Simulation summary

crystal & symmetry & functional & formation energy [eV/atom] \\
\hline
K2FeGe3Se8 & P21 & r2SCAN & -0.7 \\